## *CH3C(CH2)OH → *CH3C(CH)OH + *H over Rh(111)
optB88-vdW//rev-vdW-DF2 results
remark: the same calculation in rev-vdW-DF2 missed its lab check
activation barrier relative to the adsorbed reactant: 0.50 eV
transition-state level on the energy profile, with the gas-phase reactant as zero: -0.84 eV

## reaction Al(CH3CH(CH2)CH3)(hfac)* → Al(CH3CH(CH2)CH3)* + hfac* on Al-terminated θ-CuAl2(001), hfac: hexafluoroacetylacetonate
RPBE//rev-vdW-DF2 results
remark: the barrier may be too low, as DFT didn't follow the whole path
activation barrier relative to the adsorbed reactant: 1.18 eV

## the reaction Ta(N(CH3)2)3(NH2)* → Ta(N(CH3)2)2(NH2)* + N(CH3)2* on N-terminated ε-TaN(10-11)
optB88-vdW//rev-vdW-DF2 results
remark: the same calculation in rev-vdW-DF2 missed its lab check
activation barrier relative to the adsorbed reactant: 0.58 eV

## the reaction Mo((CH3)3CNH)(NH2)* → Mo(NH2)* + (CH3)3CNH* on Mo/N-terminated β-Mo2N(001)
rev-vdW-DF2 results
remark: this method missed its lab check; the program warned about an electronic state
activation barrier relative to the adsorbed reactant: 1.05 eV

## *CH3CH2CH3 → *CH3CH2CH2 + *H over Mo(111)
optB88-vdW//rev-vdW-DF2 results
remark: the same calculation in rev-vdW-DF2 missed its lab check
activation barrier relative to the adsorbed reactant: 0.64 eV
transition-state level on the energy profile, with the gas-phase reactant as zero: 0.19 eV

## C2H5(ads) → C2H4(ads) + H(ads) on Si-terminated NiSi2(111)
rev-vdW-DF2 results
remark: this method missed its lab check
activation barrier relative to the adsorbed reactant: 1.76 eV

## reaction Ni(dmap)2* → Ni(CH3N(CH3)CH2C(CH3)O)(dmap)* + H* on Ni-terminated δ-Ni2Si(100) (axes b < a < c), dmap: 1-dimethylamino-2-propoxide
r2SCAN+rVV10//rev-vdW-DF2 results
remark: the same calculation in rev-vdW-DF2 missed its lab check; the barrier may be too low, as DFT didn't follow the whole path
activation barrier relative to the adsorbed reactant: 1.13 eV
transition-state level on the energy profile, with the gas-phase reactant as zero: -1.91 eV

## elementary step cyclo[CH(SiCl)CHCHCHCH]* → cyclo[CH(Si)CHCHCHCH]* + Cl* on the Ni/Si-terminated NiSi(111) surface
r2SCAN+rVV10//rev-vdW-DF2 results
remark: the same calculation in rev-vdW-DF2 missed its lab check
activation barrier relative to the adsorbed reactant: 0.44 eV

## reaction Hf(N(CH3)2)* → Hf* + N(CH3)2* on Si-terminated HfSi(210) (axes b < c < a)
optB88-vdW//rev-vdW-DF2 results
remark: the same calculation in rev-vdW-DF2 missed its lab check
activation barrier relative to the adsorbed reactant: 1.45 eV

## *CH2NH2 → *CH2NH + *H over Co(0001)
r2SCAN+rVV10//rev-vdW-DF2 results
remark: the same calculation in rev-vdW-DF2 missed its lab check
activation barrier relative to the adsorbed reactant: 1.01 eV

## the reaction SiIOH* → SiOH* + I* on Si-terminated tetragonal WSi2(112)
rev-vdW-DF2 results
remark: this method missed its lab check
activation barrier relative to the adsorbed reactant: 0.09 eV

## surface reaction CNH_ads → CN_ads + H_ads on IrAl(110), Al/Ir termination
optB88-vdW//rev-vdW-DF2 results
remark: the same calculation in rev-vdW-DF2 missed its lab check
activation barrier relative to the adsorbed reactant: 0.98 eV

## reaction Me-amd* → CH3NC(CH3)NCH2* + H* on Ir(111), Me-amd: N,N'-dimethylacetamidinate
optB88-vdW//rev-vdW-DF2 results
remark: the same calculation in rev-vdW-DF2 missed its lab check
activation barrier relative to the adsorbed reactant: 0.82 eV

## dissociation of Al(N(CH3)2)Cl2* into Al(N(CH3)2)Cl* and Cl* on Al-terminated RuAl(100)
optB88-vdW//rev-vdW-DF2 results
remark: the same calculation in rev-vdW-DF2 missed its lab check
activation barrier relative to the adsorbed reactant: 0.54 eV
transition-state level on the energy profile, with the gas-phase reactant as zero: -2.42 eV

## decomposition of surface-bound N2H4 to 2 surface-bound NH2 fragments on the Ni(111) facet
RPBE//rev-vdW-DF2 results
activation barrier relative to the adsorbed reactant: 0.51 eV
transition-state level on the energy profile, with the gas-phase reactant as zero: 0.11 eV

## reaction CO* → C* + O* on Si-terminated IrSi(011) (axes b < a < c)
optB88-vdW//rev-vdW-DF2 results
remark: the same calculation in rev-vdW-DF2 missed its lab check
activation barrier relative to the adsorbed reactant: 2.35 eV
transition-state level on the energy profile, with the gas-phase reactant as zero: 0.91 eV

## reaction RhCp(CO)2* → Rh(cyclo[CCHCHCHCH])(CO)2* + H* on Al/Rh-terminated RhAl(110)
RPBE//rev-vdW-DF2 results
activation barrier relative to the adsorbed reactant: 1.03 eV
transition-state level on the energy profile, with the gas-phase reactant as zero: -0.02 eV

## the reaction Ti(N(CH3)2)* → Ti* + N(CH3)2* on Si-terminated C49-TiSi2(021) (axes a < c < b)
r2SCAN+rVV10//rev-vdW-DF2 results
remark: the same calculation in rev-vdW-DF2 missed its lab check
activation barrier relative to the adsorbed reactant: 1.38 eV

## Mo(PF3)6* → Mo(PF3)5* + PF3* on Si-terminated Mo3Si(110)
optB88-vdW//rev-vdW-DF2 results
remark: the same calculation in rev-vdW-DF2 missed its lab check
activation barrier relative to the adsorbed reactant: 1.25 eV
transition-state level on the energy profile, with the gas-phase reactant as zero: 0.55 eV

## the reaction AlH(CH3CH(CH3)O)* → Al(CH3CH(CH3)O)* + H* on Al-terminated Al3Ti(110)
r2SCAN+rVV10//rev-vdW-DF2 results
remark: the same calculation in rev-vdW-DF2 missed its lab check
activation barrier relative to the adsorbed reactant: 0.90 eV

## the reaction cyclo[CH(SiH2)CHCHCHCH]* → cyclo[CH(SiH)CHCHCHCH]* + H* on Si-terminated PtSi(011) (axes b < a < c)
r2SCAN+rVV10//rev-vdW-DF2 results
remark: the same calculation in rev-vdW-DF2 missed its lab check; the barrier may be too low, as DFT didn't follow the whole path
activation barrier relative to the adsorbed reactant: 0.78 eV

## the reaction chain-C6* → 2 CCC* on Ru(10-15), chain-C6: a chain of bare carbon atoms
rev-vdW-DF2 results
remark: this method missed its lab check
activation barrier relative to the adsorbed reactant: 1.05 eV

## elementary step Al(N(CH3)2)Br* → AlBr* + N(CH3)2* over γ-TiAl(110) with Al termination
rev-vdW-DF2 results
remark: this method missed its lab check
activation barrier relative to the adsorbed reactant: 0.92 eV

## the reaction Al(CH3CH(CH2)CH3)2(iPr-amd)* → Al(CH3CH(CH2)CH3)2* + iPr-amd* on Al/Co-terminated CoAl(110), iPr-amd: N,N'-diisopropylacetamidinate
optB88-vdW//rev-vdW-DF2 results
remark: the same calculation in rev-vdW-DF2 missed its lab check
activation barrier relative to the adsorbed reactant: 0.35 eV
transition-state level on the energy profile, with the gas-phase reactant as zero: -1.10 eV

## CH3C(O)NC* → CH3CO* + CN* on Cu(111)
RPBE//rev-vdW-DF2 results
activation barrier relative to the adsorbed reactant: 1.43 eV

## SiCl2F2* → SiCl2F* + F* on Ru/Si-terminated RuSi(110) with the CsCl structure
RPBE//rev-vdW-DF2 results
remark: DFT didn't follow the whole path; the reactant is unbound in this method, so this means little
activation barrier relative to the adsorbed reactant: 1.22 eV

## the reaction Si(CH3)3(N(CH3)2)* → Si(CH3)3* + N(CH3)2* on W(110)
rev-vdW-DF2 results
remark: this method missed its lab check; only an estimate, as no saddle converged
activation barrier relative to the adsorbed reactant: 0.62 eV
transition-state level on the energy profile, with the gas-phase reactant as zero: -0.51 eV

## CH3N(CH3)CCH* → N(CH3)2* + CHC* on Al/Ni-terminated NiAl(110)
optB88-vdW//rev-vdW-DF2 results
remark: the same calculation in rev-vdW-DF2 missed its lab check
activation barrier relative to the adsorbed reactant: 0.70 eV
transition-state level on the energy profile, with the gas-phase reactant as zero: -1.71 eV

## cleavage of SiCl3CH2CHCH2* into CH2CHCH2* and SiCl3* on MnP-type RhSi(011) terminated by Si (axis convention b < a < c)
RPBE//rev-vdW-DF2 results
remark: the reactant is unbound in this method, so this means little
activation barrier relative to the adsorbed reactant: 1.41 eV

## the reaction cyclo[CH(SiCl3)CHCHCHCH]* → (Cp)* + SiCl3* on Si-terminated tetragonal MoSi2(112)
r2SCAN+rVV10//rev-vdW-DF2 results
remark: the same calculation in rev-vdW-DF2 missed its lab check; the saddle is mainly another motion than the bond's breaking
activation barrier relative to the adsorbed reactant: 1.82 eV
transition-state level on the energy profile, with the gas-phase reactant as zero: -0.19 eV

## the reaction N2* → 2 N* on N/Ti-terminated TiN(100)
RPBE//rev-vdW-DF2 results
remark: a much lower path may exist
activation barrier relative to the adsorbed reactant: 4.03 eV
transition-state level on the energy profile, with the gas-phase reactant as zero: 3.93 eV

## Si3H8* → SiH3SiH2* + SiH3* on Co/Si-terminated CoSi(100)
rev-vdW-DF2 results
remark: this method missed its lab check; an adsorbate has partly split; it probably has a faster way to split
activation barrier relative to the adsorbed reactant: 0.40 eV